DFT results

a Ga vacancy with added H near the interface of SiO2 on the polar faces of GaN (at a depth of 3.3 Å in GaN, measured from interface 1 between its Ga face (0001) and SiO2) was studied in HISS (remark: one site in one model; not checked against measurements), where its passivation reaction energy (negative if exothermic) exchanging atoms with H2 molecules (Fermi level at mid-gap of GaN) equals -2.70 eV.
Within optB86b-vdW on r2SCAN geometries, the point defect Re_Si in NbSi2 (niobium disilicide) (P6222) (remark: not checked against measurements) is found to have a solution energy (against bulk Re and bulk Si) of 2.47 eV.
the aqueous reaction HOCl + SiH(SiH3)(OSiH3)2 → HCl + SiH(OSiH3)3 (undissociated molecules at 1 mol/L in pure water, no explicit solvent) was studied in ωB97M-V/SMD//B3LYP-D4 (remark: checked against only a few measurements), where its Gibbs energy of reaction at 25 °C equals -467.6 kJ/mol and its electronic energy of reaction equals -475.6 kJ/mol.
Within transition-state theory with Eckart tunneling on PW6B95-D3(BJ)//ωB97X-D3(BJ), the gas-phase oxidative addition Rh(acac)(cod) + N2H4 → Rh(acac)(NH2)2(cod) (acac: acetylacetonate, cod: 1,5-cyclooctadiene) (remark: the same calculation in ωB97M-V missed its lab check on rates; spin-contaminated; may be far slower at low pressure) is found to have a log10 of the rate constant in cm³ molecule⁻¹ s⁻¹ (100 °C, high-pressure limit) of -43.0, a log10 of the rate constant in cm³ molecule⁻¹ s⁻¹ (200 °C, high-pressure limit) of -37.0, a log10 of the rate constant in cm³ molecule⁻¹ s⁻¹ (300 °C, high-pressure limit) of -33.0 and a log10 of the rate constant in cm³ molecule⁻¹ s⁻¹ (400 °C, high-pressure limit) of -30.2.
The point defect Zn_Zr in monoclinic zirconium dioxide (charge -1, spin 1/2, about C1 symmetry, nucleus: Zr with 7 O at 2.02 to 2.33 Å, 4.67 Å from the atom with the most spin) was studied in DD-PBE0 on HSE06 geometries (remark: this charge is never the stable one), where its quadrupole coupling eQVzz/h of ⁹¹Zr equals -24.3 MHz and its net spin on the atom (in its Voronoi cell) equals 0.002 electrons.
the gas-phase protolysis Cu(dmap)2 + N2H4 → Cu(NH2NH)(dmap) + Hdmap (Hdmap: 1-dimethylamino-2-propanol, dmap: 1-dimethylamino-2-propoxide) was studied in r2SCAN-D4//ωB97X-D3(BJ) (remark: the same calculation in ωB97M-V missed its lab check on activation energies; the saddle lies below the separated products), where its activation enthalpy at 298 K (from separated reactants, doublet path) equals 20.1 kJ/mol.
Within r2SCAN meta-GGA, an O atom (bonded to 4 Zn; 3.93 Å from the defect) at interstitial H (charge -1; as a hydroxyl; nearest metals Zn at 2.3 Å, Zn at 2.4 Å, Zn at 2.5 Å, Ga at 2.5 Å and Zn at 2.7 Å) in amorphous Ga-Zn-O with Ga:Zn = 1:5 (remark: not checked against measurements; a learned potential made the glass; metals trap two of the electrons, and in HSE06 such forms are almost never as stable as charge +1; includes a lasting rearrangement of the glass; without the cell's charged background, about 0.2 eV higher per unit of positive charge; with the core hole its sign may differ) is found to have an initial-state O 1s binding-energy shift (relative to its element's mean in the defect-free film) of -0.05 eV and an initial-state O 1s binding-energy shift (relative to the same atom without the defect) of 0.02 eV.
An O atom (bonded to 2 In and 2 Ga; 3.84 Å from the defect) at an O vacancy with one H 3.4 Å away (charge +1; as H on metal; the missing O was bonded to 1 In and 3 Ga; the metals nearest to the vacant site are Ga at 1.8 Å, Ga at 2.0 Å, Ga at 2.2 Å, In at 2.7 Å and Ga at 3.3 Å) in amorphous In-Ga-O with In:Ga = 1:2 was studied in HSE06 on r2SCAN geometries (remark: such values missed their lab check; a learned potential made the glass), where its quadrupole coupling C_Q of ¹⁷O equals -1.60 MHz.